Computed values

| formula | symmetry | system | functional | remark | result |
|---|---|---|---|---|---|
| HgZn2S3 | Cm | As substituting for S (next to 2 Hg and 2 Zn), 1 in 15 | HSE06 | - | calculated largest spacing between adjacent energy levels near the Fermi level 0.869 eV; calculated energy gap between occupied and unoccupied states 0.715 eV; total spin moment ms of the cell 0.999 μB; highest spin moment of any atom 0.253 μB |
| Cd2AlIn3O8 | R-3m | - | sX-LDA | doubtful: it includes the strain energy of another functional's geometry | energy relative to the composition-weighted average of CdIn₂O₄ and CdAl₂O₄ in their Fd3̄m forms 35.97 meV per atom |
| Zr₃Hf₂YN₆ | C2/m, #12 | - | SevenNet-l3i5 (machine-learned potential) | - | bulk modulus B 242 GPa |
| Cd₆MgTe₇ | R3m, #160 | - | r2SCAN | - | lattice constant a 4.629 Å; c lattice constant 79.29 Å |
| Zn₄Ag₃Pt | P4/mmm, #123 | (110) surface, 4.1 Å film | HSE06 | doubtful | work function 4.3 eV |
| U2Ir2Sn | P4/mbm | - | PBEsol | - | volume 20 Å³/atom |
| ordered AlP₀.₈₇₅As₀.₁₂₅ | Amm2, #38 | neutral P vacancy (site 2 of 5), 32-atom cell | rMGGAC | - | highest spin moment of any atom 0.065 μB |
| ordered SrS₀.₂Se₀.₈ | I4/mmm, #139 | - | rMS-RPBEl | - | calculated min. direct gap 2.696 eV |